First-principles data

crystal & space group & case & method & remark & result \\
\hline
4H-SiC & P6$_3$mc & B–Mg defect pair ($\mathrm{B_{Si}}$–$\mathrm{Mg_{Si}}$), 4H polytype, charge 0, spin 3/2, on the quasi-cubic site of Si and the quasi-cubic site of Si, about C1 symmetry, nucleus: B with 4 C at 1.67 to 1.77 Å, part of the defect, 1.67 Å from the atom with the most spin & HSE06 & the ground state is unsure; the sign means little, as η is near 1 & quadrupole coupling eQVzz/h of ¹¹B 0.39 MHz; field-gradient asymmetry η 0.97 \\
c-BN & - & C–vacancy defect pair ($\mathrm{C_{N}}$–$\mathrm{V_{B}}$), charge 0, spin 1, about C3v symmetry, nucleus: B with 3 N at 1.55 to 1.59 Å and 1 C at 1.56 Å, 3.04 Å from the atom with the most spin, mean of 3 alike & HSE06 & - & quadrupole coupling eQVzz/h of ¹¹B -1.09 MHz; field-gradient asymmetry η 0.52; net spin on the atom (in its Voronoi cell) 0.002 electrons; net s spin on the atom (in its PAW sphere) 0.001 electrons; net p spin on the atom (in its PAW sphere) 0.004 electrons \\
AlN & - & B–Mg defect pair ($\mathrm{B_{Al}}$–$\mathrm{Mg_{Al}}$), charge +1, spin 1, about Cs symmetry, nucleus: B with 3 N at 1.48 to 1.53 Å, part of the defect, 2.76 Å from the atom with the most spin & HSE06 & - & quadrupole coupling eQVzz/h of ¹¹B 3.64 MHz; field-gradient asymmetry η 0.16; net spin on the atom (in its Voronoi cell) 0.001 electrons; net p spin on the atom (in its PAW sphere) -0.004 electrons \\